Formula  Space group  Method  Theoretical density [g/cm^3]  Energy relative to the most stable decomposition products [meV atom⁻¹]  Cohesive energy [eV atom⁻¹]
CdAlBiTe  R3m  DFT (r2SCAN)  5.90  2  2.59